Q: What does r2SCAN give for LiTaO$_{3}$ in R3c (LiNbO$_{3}$-type, (0001)[1-100] shear, other stress components relaxed)?
A: The length of the most stretched Ta–O bond at 14% shear strain is 2.401 Å, the length of the most stretched Ta–O bond at 15.8% shear strain is 2.463 Å and the length of the most stretched Ta–O bond at 17.5% shear strain is 2.532 Å.